compound & space group & system & method & work function φ [eV] \\
\hline
monoclinic CoRh (0 0 1) & P2/m & 18.9 Å thick layer & LDA & 5.18 \\